Crystal; Space group; System; Functional; Remark; Result; experiment
rhombohedral RuCa₃NaO₆; R3̄c; temperature: 300, mass of: Na, mass: 200.0; Boltzmann equation in r2SCAN, with Na's mass set to 200; -; "mean relative phonon linewidth at 300 K (BTE, r2SCAN, one element's mass changed) 2.20 %; wave-like tunneling fraction of the lattice thermal conductivity at 300 K from the Boltzmann transport equation in r2SCAN with the mass of one element altered 14.00 %; four-phonon scattering fraction for heat-carrying modes at 300 K from the Boltzmann transport equation with r2SCAN and an altered atomic mass for one element 6.0 %; Λ_50 at 300 K (phonon BTE, r2SCAN, mass of one element changed) 18.3 nm"; -
trigonal Sn₂TlTe₃; P3̄m1; -; r2SCAN+rVV10; -; E_f -0.30 eV atom⁻¹; -
orthorhombic Ga₃Sc₂; Fdd2; -; G0W0 from r2SCAN; -; "G0W0 quasiparticle lifetime of electrons 2 eV above the Fermi level 4.8 fs; electron IMFP at 2 eV (G0W0) 1.0 nm; electron IMFP at 5 eV (G0W0) 0.3 nm; hot-hole lifetime at 2 eV (G0W0) 4.5 fs; inelastic mean free path (IMFP) of 2 eV holes from G₀W₀ 1.9 nm"; -
tetragonal SnAlAgS₄; I4̄; -; r2SCANh; -; volume per atom 24.1 A^3/atom; -
cubic Cr₂MgO₄; Fd3̄m; -; r2SCAN+U; -; "max. atomic moment 2.44 μB; μ_0M_s 0.00 T; energy by which FM order is favored over the best competing order -26 meV per magnetic atom"; ordered moment 2.63 μB (for Cr, 4.2 K)
orthorhombic Cu₄Lu₃Si₄; Immm; -; r2SCAN, for the best-conducting or the mean polarisation; above a zero of ε1 at 1.22 eV that is too damped to count; energy ħω_pl of the lowest plasma resonance (highest-conductivity or mean polarisation) 16.59 eV; -
monoclinic In₄Pd₂Mg₅; P2₁/c; -; r2SCAN; -; "principal plasma energy ratio ħω_p,mid/ħω_p,max 0.82; flat-surface solar absorptance 25 %; daylight transmittance at a film thickness of 10 nm 18 %; −ε_1/ε_2 at 633 nm 0.81; spectral reflectance at 633 nm 75 %; ΔR between polarizations at 633 nm 4 points"; -
orthorhombic Zn₉Pd₂Ca₃; Immm; -; r2SCAN; -; E_f -0.41 eV atom⁻¹; -
orthorhombic Bi₂CaSe₄; Pnma; -; r2SCAN; -; net magnetic moment μ 0.00 Bohr magnetons per atom; -
Zn2SiO4-III; Pnma; -; HSE06; -; computed E_g 4.66 eV; Zn2SiO4 (willemite, R-3): band gap 5.4 eV
tetragonal Y₄Ge₂N; I4/mmm; -; r2SCAN; -; "modulus of rigidity (G) 53 GPa; Young's modulus E 132 GPa"; -
orthorhombic Ta₃LaO₉; Pnma; -; r2SCANh; -; "computed minimum direct band gap 4.16 eV; computed band-gap energy (incl. SOC) 4.12 eV; density ρ 8.70 g cm⁻³; energy above the lowest-energy combination of other phases -4 meV per atom"; Ta3LaO9 (perovskite): band gap 3.87 eV
orthorhombic V₃Si₂O₈; Cmce; -; Meep, on r2SCAN+U+rVV10 with the gap of HSE06; -; "ER of the wire-grid polarizer (WGP) at 365 nm 0.4 dB; transmission of the wire grid at 365 nm 94 %"; -
(2 0 1) orthorhombic In₃MgSc₄ surface; Pmma; -; r2SCAN; -; surface energy σ 1.35 J m-2; -
tetragonal In₂ZnTe₄; I4̄; -; r2SCAN; -; "density ρ 5.56 g cm⁻³; energy above the lowest-energy combination of other phases -16 meV per atom; cohesive energy E_c 2.70 eV atom⁻¹"; density 5.83 g/cm³ (defect chalcopyrite)
YAlSe3; Pm; -; HSE06; -; E_f -1.56 eV atom⁻¹; -
trigonal BiGeSbO₆; P312; -; r2SCAN; -; volume per atom 12.8 A^3/atom; -
monoclinic YNdCl₃; C2/m; -; r2SCAN+rVV10; -; E_f -2.23 eV atom⁻¹; -
(1 1 0) tetragonal TaTiN₂ surface; P4/mmm; -; r2SCAN; -; E_vac − E_F 2.85 eV; -
CsEr6CI12; R-3; -; HSE06; 4f moments left out; "max. atomic moment 0.18 μB; μ_0M_s 0.00 T"; -
Ti6Ga2C; P-3m1; -; r2SCAN, from the optical spectrum; -; plasma frequency of the conduction electrons 1.86 eV; -
monoclinic Ni₃Zn₂O₈; C2/m; -; derived from AMSET without the carriers' screening of phonons (r2SCAN's bands fitted to HSE06's, with spin-orbit coupling), and from the phonons' Boltzmann equation (r2SCAN+U); -; p-type zT_max at 600 K with κ_lat extrapolated from 300 K 0.053; -
2H-WTe₂; P6₃/mmc; -; rev-vdW-DF2; -; net magnetic moment μ 0.00 Bohr magnetons per atom; -
orthorhombic Hg₂MgTe₃; Imm2; temperature: 300; Boltzmann equation in r2SCAN; -; "r2SCAN direction-averaged lattice thermal conductivity κ_L at 300 K 0.751 W/(m K); worst-direction phonon thermal conductivity k_ph at 300 K (Boltzmann transport, r2SCAN) 0.58 W/(m K); κ_L,max/κ_L,min at 300 K (r2SCAN, BTE) 1.53; mean fractional phonon linewidth at T = 300 K from r²SCAN Boltzmann transport calculations 6.90 %; wave-like tunneling fraction of the lattice thermal conductivity at 300 K from the Boltzmann transport equation with r2SCAN 10.64 %"; -